Calculated properties

Crystal; Space group; Functional; Computed smallest valence-to-conduction band gap at the same k-point [eV]
ordered InP0.25As0.75; Cm; HSE06; 0.604